| Crystal | Space group | Functional | Electronic permittivity by r2SCAN |
|---|---|---|---|
| As2 P2 Te1 | P2_12_12_1, #19 | DFT-r2SCAN | 8.17 |
| La3 Sb1 Te3 | R3c, #161 | DFT-r2SCAN | 13.07 |
| Ba1 Lu2 O4 | Pnma, #62 | DFT-r2SCAN | 4.11 |
| O3 Te1 Tl2 | P2_1/c, #14 | DFT-r2SCAN | 5.64 |
| Cl4 Cs2 Ge1 I2 | I4/mmm, #139 | DFT-r2SCAN | 3.82 |
| ScIrS3 | Pnma | DFT-r2SCAN | 14.09 |
| Al2 Ca1 Se4 | Cccm, #66 | DFT-r2SCAN | 5.38 |
| K3La3Te2S4 | R-3m | DFT-r2SCAN | 5.00 |
| Th2AsON | Cmme | DFT-r2SCAN | 10.87 |
| Au2 Ba1 Se2 | C2/m, #12 | DFT-r2SCAN | 8.51 |
| Cl3 K1 Mg1 | Pnma, #62 | DFT-r2SCAN | 2.67 |
| Ba2 Bi1 H2 Na1 | Pnma, #62 | DFT-r2SCAN | 6.70 |
| Ba3 Cu2 F4 S2 | Fmmm, #69 | DFT-r2SCAN | 3.90 |
| Al1 Cu1 K2 P2 | Ibam, #72 | DFT-r2SCAN | 7.06 |
| Na2[B(OH)4]Cl | P4/nmm | DFT-r2SCAN | 2.34 |
| Cs2 O7 Pb1 Ta2 | Imm2, #44 | DFT-r2SCAN | 4.28 |